First-principles data

Q: What does DD-PBE0 on HSE06 geometries give for Ag on Zn's site next to Na on Zn's site in wurtzite ZnO in P63mc (charge 0, spin 1, about Cs symmetry, nucleus: Zn with 4 O at 1.95 to 1.96 Å, 3.35 Å from the atom with the most spin, mean of 2 alike) (remark: the sign means little, as η is near 1)?
A: The CQ(⁶⁷Zn) is 6.42 MHz.

Task: estimate the DD-PBE0 on HSE06 geometries result for Zn on Y's site in cubic Y2O3 in Ia-3 (charge +1, spin 1, on the Y site with 6 O at a mean 2.28 Å, about C2 symmetry, nucleus: Zn with 4 O at 2.00 to 2.17 Å, part of the defect, 2.8 Å from the atom with the most spin) (remark: a lower, rearranged state exists).
Answer: CQ(⁶⁷Zn) -9.91 MHz and Voronoi atomic spin population ρ -0.005 electrons

Task: estimate the r2SCAN on HSE06 geometries result for Zn_In-N_O in bixbyite indium(III) oxide (charge +3, spin 1/2, on the In site with 6 O at a mean 2.19 Å, about C1 symmetry, nucleus: Zn with 1 N at 1.93 Å and 3 O at 1.93 to 1.95 Å, part of the defect, 1.93 Å from the atom with the most spin).
Answer: CQ(⁶⁷Zn) 28.0 MHz and Voronoi atomic spin population ρ 0.030 electrons

Q: What does r2SCAN on HSE06 geometries give for N on O's site next to W on In's site in InGaZnO4 in P2/m (Ga and Zn ordered in rows, charge +1, spin 1/2, on the In site with 6 O at a mean 2.19 Å and the O site with 1 Ga and 3 In at a mean 2.15 Å, about Cs symmetry, nucleus: Zn with 4 O at 1.96 to 2.02 Å, 3.64 Å from the atom with the most spin, mean of 2 alike) (remark: sensitive to the k-mesh)?
A: The CQ(⁶⁷Zn) is 5.38 MHz and the Voronoi atomic spin population ρ is 0.002 electrons.